Calculated properties

* amorphous In-Ga-Zn-O (In:Ga:Zn = 1:3:6), Zn atom (neighbours O at 1.88, 1.91, 1.95 and 2.32 Å; nearest metal Ga at 2.95 Å; 4.86 Å from the defect) at an O vacancy holding one H (charge 0; as H on metal; the missing O was bonded to 1 Ga and 3 Zn; nearest metals Ga at 1.8 Å, Zn at 2.0 Å, Zn at 2.0 Å, Zn at 2.6 Å and In at 3.3 Å): DFT (r2SCAN) (remark: a learned potential made the glass; this form is never the stable one in HSE06) local s spin magnetization inside the PAW sphere 0.002 electrons, l = 1 projected spin population in the atom's PAW augmentation sphere 0.001 electrons, d contribution to the atomic spin moment inside the PAW sphere 0.000 electrons
* amorphous In-Ga-Zn-O (In:Ga:Zn = 1:1:2), Ga atom (neighbours O at 1.83, 1.83 and 1.85 Å; nearest metal Zn at 2.88 Å; 1.82 Å from the defect) with the most spin in its sphere at an O vacancy (charge +1; the missing O was bonded to 1 In and 2 Ga; nearest metals Ga at 1.8 Å, Ga at 1.8 Å, In at 2.3 Å, Zn at 3.1 Å and Ga at 3.4 Å): DFT (r2SCAN) (remark: a learned potential made the glass; this form is never the stable one in HSE06) local s spin magnetization inside the PAW sphere 0.046 electrons, l = 1 projected spin population in the atom's PAW augmentation sphere 0.068 electrons, d contribution to the atomic spin moment inside the PAW sphere 0.012 electrons
* amorphous In-Ga-Zn oxide (In:Ga:Zn = 3:2:1), In atom (neighbours O at 2.09, 2.10, 2.13, 2.15, 2.42 and 2.51 Å; nearest metal Ga at 3.09 Å; 2.32 Å from the defect) at an O vacancy (charge +1; the missing O was bonded to 2 In and 2 Ga; nearest metals In at 2.1 Å, Ga at 2.3 Å, In at 2.3 Å, Ga at 2.4 Å and In at 3.0 Å): DFT (r2SCAN) (remark: a learned potential made the glass; it may ionize in a larger cell; this form is never the stable one in HSE06) local s spin magnetization inside the PAW sphere 0.005 electrons, l = 1 projected spin population in the atom's PAW augmentation sphere 0.000 electrons, d contribution to the atomic spin moment inside the PAW sphere 0.000 electrons
* amorphous InGaZnO₄ with a low mass density of 5.53 g cm⁻³, O atom (neighbours Zn at 1.87 Å (which has 4 O), In at 2.03 Å (4 O), In at 2.09 Å (4 O); 2.02 Å from the defect) at an O vacancy holding one H (charge 0; as H on metal; the missing O was bonded to 3 In and 1 Zn; nearest metals In at 1.8 Å, Zn at 2.2 Å, In at 2.5 Å, In at 2.7 Å and In at 2.8 Å): DFT (r2SCAN) (remark: a learned potential made the glass; it may ionize in a larger cell; this form is never the stable one in HSE06) local s spin magnetization inside the PAW sphere 0.004 electrons, l = 1 projected spin population in the atom's PAW augmentation sphere 0.052 electrons
* a-InGaO (In:Ga = 1:5), O atom (neighbours Ga at 1.83 Å (which has 4 O), Ga at 1.86 Å (3 O), In at 2.15 Å (6 O); 2.68 Å from the defect) at an O vacancy (charge +1; the missing O was bonded to 3 Ga; nearest metals Ga at 1.8 Å, Ga at 2.2 Å, Ga at 2.2 Å, Ga at 2.7 Å and Ga at 3.4 Å): LAK on r²SCAN geometries (remark: a learned potential made the glass; this form is never the stable one in HSE06) local s spin magnetization inside the PAW sphere 0.008 electrons, l = 1 projected spin population in the atom's PAW augmentation sphere 0.056 electrons
* amorphous In-Ga-Zn oxide (In:Ga:Zn = 1:3:2), O atom (neighbours Ga at 1.87 Å (which has 4 O), Zn at 2.01 Å (5 O), In at 2.14 Å (4 O); 5.27 Å from the defect) at an O vacancy holding one H (charge 0; as H on metal; the missing O was bonded to 2 Ga and 1 Zn; nearest metals Ga at 1.9 Å, Zn at 1.9 Å, Ga at 2.5 Å, Ga at 3.2 Å and In at 3.4 Å): DFT (r2SCAN) (remark: a learned potential made the glass; this form is never the stable one in HSE06) local s spin magnetization inside the PAW sphere 0.012 electrons, l = 1 projected spin population in the atom's PAW augmentation sphere 0.091 electrons
* amorphous In-Ga-Zn-O (In:Ga:Zn = 1:4:1), Ga atom (neighbours O at 1.85, 1.85 and 1.89 Å; nearest metal Ga at 2.96 Å; 1.71 Å from the defect) with the most spin in its sphere at an O vacancy (charge +1; the missing O was bonded to 1 In and 2 Ga; nearest metals Ga at 1.7 Å, Ga at 2.2 Å, In at 2.5 Å, Ga at 3.1 Å and Ga at 3.4 Å): HSE06 on r²SCAN geometries (remark: a learned potential made the glass; this form is never the stable one in HSE06) local s spin magnetization inside the PAW sphere 0.134 electrons, l = 1 projected spin population in the atom's PAW augmentation sphere 0.119 electrons, d contribution to the atomic spin moment inside the PAW sphere 0.011 electrons
* amorphous Ga-Zn oxide (Ga:Zn = 1:2), O atom (neighbours Zn at 1.95 Å (which has 3 O), Zn at 1.97 Å (4 O), Zn at 2.07 Å (4 O), Zn at 2.09 Å (4 O); 2.71 Å from the defect) at interstitial H (charge 0; as H on metal; nearest metals Zn at 1.7 Å, Zn at 1.9 Å, Ga at 2.9 Å, Zn at 3.6 Å and Ga at 3.7 Å): HSE06 on r²SCAN geometries (remark: a learned potential made the glass; the structure isn't a minimum in HSE06; this form is never the stable one in HSE06) local s spin magnetization inside the PAW sphere 0.004 electrons, l = 1 projected spin population in the atom's PAW augmentation sphere 0.106 electrons
* amorphous In-Ga-Zn-O (In:Ga:Zn = 2:3:1), In atom (neighbours O at 2.10, 2.11, 2.14, 2.16, 2.31 and 2.37 Å; nearest metal In at 2.99 Å; 4.02 Å from the defect) at an O vacancy holding one H (charge 0; as H on metal; the missing O was bonded to 2 In, 1 Ga and 1 Zn; nearest metals In at 1.9 Å, In at 2.0 Å, In at 2.6 Å, In at 2.8 Å and Ga at 3.4 Å): DFT (r2SCAN) (remark: a learned potential made the glass; this form is never the stable one in HSE06) local s spin magnetization inside the PAW sphere 0.002 electrons, l = 1 projected spin population in the atom's PAW augmentation sphere 0.000 electrons, d contribution to the atomic spin moment inside the PAW sphere 0.000 electrons
* a-GaZnO (Ga:Zn = 2:1), O atom (neighbours Ga at 1.85 Å (which has 4 O), Ga at 1.87 Å (4 O), Zn at 1.94 Å (4 O); 5.59 Å from the defect) at an O vacancy holding one H (charge 0; as H on metal; the missing O was bonded to 2 Ga and 2 Zn; nearest metals Zn at 1.7 Å, Ga at 2.1 Å, Zn at 2.4 Å, Ga at 2.5 Å and Ga at 3.5 Å): DFT (r2SCAN) (remark: a learned potential made the glass; this form is never the stable one in HSE06) local s spin magnetization inside the PAW sphere 0.011 electrons, l = 1 projected spin population in the atom's PAW augmentation sphere 0.053 electrons
* Ga₂O₃ with an amorphous structure, O atom (neighbours Ga at 1.82 Å (which has 4 O), Ga at 1.90 Å (4 O), Ga at 1.92 Å (5 O); 2.94 Å from the defect) at an O vacancy (charge +1; the missing O was bonded to 3 Ga; nearest metals Ga at 1.7 Å, Ga at 1.7 Å, Ga at 1.8 Å, Ga at 3.7 Å and Ga at 3.7 Å): HSE06 on r²SCAN geometries (remark: a learned potential made the glass; this form is never the stable one in HSE06) local s spin magnetization inside the PAW sphere 0.008 electrons, l = 1 projected spin population in the atom's PAW augmentation sphere 0.067 electrons
* a-GaZnO (Ga:Zn = 1:5), O atom (neighbours Ga at 1.82 Å (which has 3 O), Zn at 1.94 Å (4 O), Zn at 2.02 Å (4 O); 5.92 Å from the defect) at an O vacancy holding one H (charge 0; as H on metal; the missing O was bonded to 1 Ga and 3 Zn; nearest metals Ga at 1.7 Å, Zn at 2.2 Å, Zn at 2.3 Å, Zn at 2.7 Å and Zn at 3.3 Å): LAK on r²SCAN geometries (remark: a learned potential made the glass; it may ionize in a larger cell; this form is never the stable one in HSE06) local s spin magnetization inside the PAW sphere 0.006 electrons, l = 1 projected spin population in the atom's PAW augmentation sphere 0.091 electrons
* a-InZnO (In:Zn = 1:5), In atom (neighbours O at 2.06, 2.15, 2.17, 2.19 and 2.29 Å; nearest metal Zn at 3.02 Å; 5.62 Å from the defect) at an O vacancy (charge +1; the missing O was bonded to 1 In and 3 Zn; nearest metals Zn at 1.7 Å, Zn at 2.3 Å, Zn at 2.4 Å, In at 2.6 Å and Zn at 3.3 Å): LAK on r²SCAN geometries (remark: a learned potential made the glass; this form is never the stable one in HSE06) local s spin magnetization inside the PAW sphere 0.003 electrons, l = 1 projected spin population in the atom's PAW augmentation sphere 0.002 electrons, d contribution to the atomic spin moment inside the PAW sphere 0.000 electrons
* amorphous In-Ga-Zn-O (In:Ga:Zn = 5:1:6), In atom (neighbours O at 2.03, 2.04, 2.14, 2.26 and 2.33 Å; nearest metal Zn at 2.93 Å; 2.46 Å from the defect) at an O vacancy holding one H (charge 0; as H on metal; the missing O was bonded to 3 In and 1 Zn; nearest metals Zn at 1.9 Å, In at 2.5 Å, Zn at 2.6 Å, In at 2.6 Å and In at 2.8 Å): HSE06 on r²SCAN geometries (remark: a learned potential made the glass; the structure isn't a minimum in HSE06; it may ionize in a larger cell; this form is never the stable one in HSE06) local s spin magnetization inside the PAW sphere 0.008 electrons, l = 1 projected spin population in the atom's PAW augmentation sphere 0.004 electrons, d contribution to the atomic spin moment inside the PAW sphere 0.000 electrons
* amorphous In-Ga-Zn-O (In:Ga:Zn = 2:1:3), O atom (neighbours Zn at 2.03 Å (which has 4 O), In at 2.08 Å (4 O), In at 2.25 Å (4 O), In at 2.31 Å (6 O); 2.71 Å from the defect) at an O vacancy (charge +1; the missing O was bonded to 2 In, 1 Ga and 1 Zn; nearest metals In at 1.9 Å, Zn at 2.2 Å, Ga at 2.3 Å, In at 2.8 Å and Zn at 3.7 Å): LAK on r²SCAN geometries (remark: a learned potential made the glass; this form is never the stable one in HSE06) local s spin magnetization inside the PAW sphere 0.007 electrons, l = 1 projected spin population in the atom's PAW augmentation sphere 0.064 electrons
* In₂O₃ with an amorphous structure, In atom (neighbours O at 2.07, 2.14, 2.24, 2.24, 2.26 and 2.33 Å; nearest metal In at 3.20 Å; 5.22 Å from the defect) at an O vacancy (charge +1; the missing O was bonded to 3 In; nearest metals In at 2.0 Å, In at 2.1 Å, In at 2.5 Å, In at 3.4 Å and In at 3.7 Å): LAK on r²SCAN geometries (remark: a learned potential made the glass; this form is never the stable one in HSE06) local s spin magnetization inside the PAW sphere 0.002 electrons, l = 1 projected spin population in the atom's PAW augmentation sphere 0.001 electrons, d contribution to the atomic spin moment inside the PAW sphere 0.001 electrons